Compound & Case & Method & Remark & Result \\
\hline
slab of Ge(111) whose top-layer atoms are each capped with one H & etch step (*Ge)GeH(OH)2 + HF(g) → *GeH + GeHF(OH)2(g) (HF breaking the last Ge-Ge back bond), 1.25 nm² cell & rev-vdW-DF2//r²SCAN+rVV10 & not checked against measurements & adsorption energy before reaction (negative if bound) -0.51 eV; reaction energy (from the separated reactants to the separated products) -0.01 eV; reaction energy (from the separated reactants to the adsorbed products, before desorption) -0.20 eV; desorption energy of the gaseous product 0.19 eV \\
(101) face of α-cristobalite (SiO2) bearing 4.9 single silanols (≡Si–OH) per square nanometre & reaction O-Ge(OEt)3* + Se(SiMe3)2 → O-Ge(OEt)2(Se(SiMe3))* + SiMe3(OEt) (ligand swap with a co-reactant; following O-H* + Ge(OEt)4 → O-Ge(OEt)3* + EtOH; the grafted Ge is bonded to one O of the surface), 1.63 nm² cell & r²SCAN+rVV10 & not checked against measurements & adsorption energy before reaction (negative if bound) -0.69 eV; reaction energy (from the separated reactants to the separated products) -0.66 eV; reaction energy (from the separated reactants to the separated products, at the best site found) -0.85 eV; reaction energy (from the separated reactants to the adsorbed products, before desorption) -1.06 eV; desorption energy of the gaseous product 0.40 eV \\
hydroxylated bixbyite In2O3(111) (3.4 bridging OH nm⁻²) & reaction O-H* + InCl3 → O-InCl2* + HCl (first ligand exchange), 1.78 nm² cell & HSE06-D3(BJ)//r²SCAN+rVV10 & not checked against measurements & adsorption energy before reaction (negative if bound) -2.81 eV; reaction energy (from the separated reactants to the separated products) -0.57 eV; reaction energy (from the separated reactants to the separated products, at the best site found) -0.93 eV; reaction energy (from the separated reactants to the adsorbed products, before desorption) -1.06 eV; desorption energy of the gaseous product 0.49 eV \\
MgCl2 surface with (10-14) orientation & ligand transfer Cl* + Ga(CH3)3 → CH3* + GaCl(CH3)2, which hands CH3 to a top Mg atom (originally bonded to 5 Cl), 1.56 nm² cell & RPBE//r²SCAN+rVV10 & not checked against measurements & adsorption energy before reaction (negative if bound) 0.25 eV; reaction energy (from the separated reactants to the separated products) 1.07 eV \\
bare GaAs(110) & etch step CH2F2(g) → CH2F (on 1 As) + F (on 1 Ga) (CH2F2 breaking its C-F bond), 1.35 nm² cell & r²SCAN+rVV10 & not checked against measurements & adsorption energy before reaction (negative if bound) -0.38 eV; reaction energy (from the separated reactants to the product) -0.97 eV \\
monoclinic HfO2(-111) bearing 2.3 terminal OH and 2.3 bridging OH per nm² (hydroxylated) & reaction OH* + MeOH → OMe* + H2O (surface group's replacement), 1.31 nm² cell & HSE06-D3(BJ)//r²SCAN+rVV10 & not checked against measurements & adsorption energy before reaction (negative if bound) -1.40 eV; reaction energy (from the separated reactants to the separated products) 0.01 eV; reaction energy (from the separated reactants to the adsorbed products, before desorption) -1.02 eV; desorption energy of the gaseous product 1.03 eV \\
(111)-oriented Si with 100% of its top-layer atoms carrying one OH apiece & etch step (*Si)3Si(OH) + HBr(g) → (*Si)3SiBr + H2O(g) (HBr replacing OH), 1.15 nm² cell & r²SCAN+rVV10 & not checked against measurements; a proton is already shared or passed in the adsorbed state & adsorption energy before reaction (negative if bound) -0.66 eV \\
chlorinated α-Al2O3(0001), 5.1 Cl (terminal) and 5.1 OH (bridging) per square nanometre & reaction O-H* + ZrCl4 → O-ZrCl3* + HCl (first ligand exchange), 1.37 nm² cell & RPBE//r²SCAN+rVV10 & not checked against measurements & adsorption energy before reaction (negative if bound) 0.92 eV; reaction energy (from the separated reactants to the separated products) 2.83 eV; reaction energy (from the separated reactants to the separated products, at the best site found) 3.36 eV; reaction energy (from the separated reactants to the adsorbed products, before desorption) 3.91 eV \\
β-Si3N4(0001) terminated with 6.0 NH2 and 6.0 NH groups per nm² & reaction Si-N-H* + Ti(NMe2)4 → Si-N-Ti(NMe2)3* + HNMe2 (next cycle's ligand exchange; following N-H* + SiCl4 → N-SiCl3* + HCl and then N-SiCl3* + NH3 → N-SiCl2(NH2)* + HCl and then N-SiCl2(NH2)* + NH3 → N-SiCl(NH2)2* + HCl and then N-SiCl(NH2)2* + NH3 → N-Si(NH2)3* + HCl; the grafted Si is bonded to one NH of the surface), 1.50 nm² cell & HSE06-D3(BJ)//r²SCAN+rVV10 with a ωB97M-V cluster correction & not checked against measurements & adsorption energy before reaction (negative if bound) -0.76 eV; reaction energy (from the separated reactants to the separated products) -0.63 eV; reaction energy (from the separated reactants to the adsorbed products, before desorption) -0.37 eV \\
pristine (001) facet of monoclinic-phase ZrO2 & etch step *ZrCl3 + *O + HCl(g) → *ZrCl3-Cl + *O-H (HCl splitting its H-Cl bond; once the site has reacted with 3 HCl), 1.07 nm² cell & HSE06-D3(BJ)//r²SCAN+rVV10 & not checked against measurements; the surface is metastable, as it has a lower form & adsorption energy before reaction (negative if bound) -0.40 eV \\